According to r2SCAN+rVV10, a C atom (in C4H10GaO3; bonded to 3 H and C; one of 2 alike) of the adsorbed product of the step O-GaEt2* + O3 → O-GaEt(OOOEt)* (earlier: GaEt3 binds at O-H and loses Et as C2H6) on α-cristobalite SiO2(101) with 4.9 single silanols per nm² (coverage 0.61 per nm²) (remark: the product may have lower forms) has a carbon–hydrogen bond length of 1.09 Å, an internuclear distance of the carbon-carbon bond of 1.51 Å and a height relative to the topmost heavy atom of the surface before adsorption of 1.8 Å.